Task: estimate the r²SCAN+rVV10 result for monoclinic SrSb<sub>2</sub>SeF (space group C2/m).
Answer: energy of formation -1.79 eV per atom

Q: What does a learned potential, Reuss's bound at 300 K, on a structure that the potential relaxed and DFT didn't give for orthorhombic Al<sub>7</sub>Os<sub>3</sub>Y<sub>2</sub>Si<sub>2</sub> (space group Cmcm)?
A: The Reuss bulk modulus at 300 K by a learned potential is 138.3 GPa.

Task: estimate the r2SCAN meta-GGA result for orthorhombic FeReB (space group Pnma) (non-spin-polarized).
Answer: energy of formation -0.10 eV per atom

Q: What does r2SCAN meta-GGA give for orthorhombic tricesium phosphate (Cs<sub>3</sub>PO<sub>4</sub>) (space group Imm2) (gap: HSE06, wavelength: 589, thickness: 500)?
A: The calculated Kane energy of the transition across the least direct gap is 0.00 eV.

Task: estimate the r2SCAN meta-GGA result for orthorhombic Sc<sub>2</sub>LiO<sub>3</sub> (space group Cmmm).
Answer: ratio of the second-greatest to the greatest of the three principal plasma energies 0.85, mean ε2 of the transitions between bands from 800 to 2500 nm 1.3, mean absorption of a small sphere in water from 700 to 1350 nm 27.9 μm² per μm³ and mean absorption of a small sphere in water from 400 to 700 nm 34.6 μm² per μm³

Q: What does r2SCAN meta-GGA give for monoclinic KNaI<sub>2</sub>O<sub>6</sub> (space group P2<sub>1</sub>)?
A: The largest coupling of a longitudinal thickness vibration is 2.8 %, the largest longitudinal piezoelectric stress coefficient is 0.26 C/m², the largest transverse coefficient e31,f of a clamped film is 0.42 C/m², the largest harvesting figure e31,f²/ε is 1.8 GPa, the hydrostatic piezoelectric coefficient is 4.1 pC/N and the least principal strain coefficient in a field along the polar axis is -3.1 pC/N.

Q: What does HSE06, of the electrons alone, at long wavelengths give for Bi(CO3)F (space group Pnma)?
A: The birefringence is 0.269 and the refractive index is 1.708.

Task: estimate the PBEsol, of the electrons alone, at long wavelengths result for rhombohedral sodium trioxovanadate(V) (NaVO<sub>3</sub>) (space group R-3).
Answer: refractive index 2.187 and birefringence 0.639
Experimentally, NaVO3 (β, metamunirite, Pnma) has a refractive index of 1.78 (at 589 nm, least principal value).

Task: estimate the r²SCAN+rVV10 result for rhombohedral Ga<sub>2</sub>Ba<sub>2</sub>Se (space group R-3m).
Answer: ratio of the middle to the lowest plasma frequency 8.5

Q: What does r2SCAN meta-GGA give for cubic Zn<sub>2</sub>AgPd (space group Fm-3m)?
A: The net moment is 0.00 μB per atom.

Q: What does r²SCAN+rVV10 give for triclinic NiY<sub>6</sub>I<sub>10</sub> (space group P-1)?
A: The mean mass of the heavier carrier is 1.89 mₑ.

Q: What does a calculation of effective masses (r²SCAN on HSE06's structure, without spin-orbit coupling) give for tetragonal gallium orthoarsenate (GaAsO<sub>4</sub>) (space group I-4)?
A: The hole mass in the lightest direction is 8.85 mₑ, the hole mass in the heaviest direction is 10.02 mₑ, the holes' distance to the next band at their edge is 0.24 eV, the electrons' least distance to the next band, among the states near their edge is 4.45 eV and the holes' least distance to the next band, among the states near their edge is 0.00 eV.

Task: estimate the r2SCAN meta-GGA result for orthorhombic CsIO<sub>2</sub>F<sub>2</sub> (space group Cmcm).
Answer: electronic permittivity 2.36

Task: estimate the HSE06+D3 result for trigonal GaTlNH (space group P3m1).
Answer: net moment 0.00 μB per atom

Q: What does r2SCAN meta-GGA give for cubic PbScK (space group F-43m)?
A: The density is 4.54 g/cm³ and the cohesive energy is 2.52 eV/atom.

Task: estimate the r²SCAN+rVV10 result for NaCl-type lanthanum arsenide.
Answer: net moment 0.00 μB per atom

Task: estimate the r²SCAN+rVV10 result for monoclinic ZnRb<sub>2</sub>GeSe<sub>4</sub> (space group P2<sub>1</sub>).
Answer: net moment 0.00 μB per atom

Task: estimate the r2SCAN meta-GGA result for rhombohedral V<sub>2</sub>CN (space group R-3m).
Answer: energy of formation -0.87 eV per atom

Task: estimate the r²SCAN+rVV10 result for rhombohedral YNaSe<sub>2</sub> (space group R-3m).
Answer: net moment 0.00 μB per atom

Q: What does DFT (PBEsol) give for hexagonal PtSrP (space group P6<sub>3</sub>/mmc)?
A: The phonon-limited resistivity at 300 K along the best direction is 23.98 μΩ cm, the ratio of the highest to the lowest resistivity by direction is 17.15, the phonon-limited resistivity at 77 K by Ziman's formula is 6.40 μΩ cm, the rise of the phonon-limited resistivity with temperature at 300 K is 0.36 % per K, the Drude lifetime of the electrons at 300 K is 5.6 fs and the plasma energy in PBEsol is 4.99 eV.

Q: What does r2SCAN meta-GGA give for cubic Rh<sub>6</sub>YLaH<sub>2</sub> (space group Fm-3m)?
A: The energy of formation is -0.45 eV per atom.

Q: What does at 0 K, r²SCAN give for monoclinic LiGeTaO<sub>5</sub> (space group Cc)?
A: The largest clamped Pockels coefficient r is 21.05 pm/V, the clamped n³r in the best direction is 164.0 pm/V and the largest clamped n³r over the permittivity along the field is 5.68 pm/V.

Task: estimate the r²SCAN+rVV10 result for cubic YTl<sub>2</sub>NaCl<sub>6</sub> (space group Fm-3m).
Answer: density 4.28 g/cm³, energy above competing phases 47 meV/atom and cohesive energy 3.78 eV/atom

Q: What does isotropic Eliashberg theory in PBEsol give for YCo2B2C (space group I4/mmm)?
A: The superconducting temperature by isotropic Eliashberg theory is 0.0 K.

Q: What does r2SCAN meta-GGA give for YZrNi2Ge4 (space group Immm)?
A: The volume is 16.7 Å³ per atom.

Q: What does r²SCAN+rVV10 give for tetragonal rubidium niobate (RbNbO<sub>3</sub>) (space group P4mm)?
A: The density is 5.54 g/cm³, the energy above competing phases is -56 meV/atom and the cohesive energy is 5.99 eV/atom.

Task: estimate the r²SCAN+rVV10 result for tetragonal Zr<sub>2</sub>Sr<sub>3</sub>O<sub>7</sub> (space group I4/mmm).
Answer: volume 14.8 Å³ per atom

Task: estimate the r²SCAN+rVV10 result for monoclinic Hf<sub>2</sub>NaS<sub>4</sub> (space group P2/m).
Answer: volume 21.7 Å³ per atom

Q: What does r²SCAN+rVV10 give for orthorhombic Ga<sub>2</sub>SrIBr<sub>5</sub> (space group P2<sub>1</sub>2<sub>1</sub>2<sub>1</sub>)?
A: The net moment is 0.00 μB per atom.

Q: What does r²SCAN+rVV10 give for orthorhombic germanium(IV) sulfide?
A: The net moment is 0.00 μB per atom.

Q: What does rev-vdW-DF2 give for hexagonal GeBr<sub>3</sub>Cl (space group P6<sub>3</sub>mc)?
A: The density is 3.44 g/cm³ and the energy above competing phases is 17 meV/atom.

Task: estimate the r2SCAN meta-GGA result for rhombohedral Be<sub>3</sub>NiMgLi (space group R3m).
Answer: density 2.91 g/cm³, energy above competing phases 142 meV/atom, cohesive energy 3.30 eV/atom and states at Fermi level 0.40 per eV per atom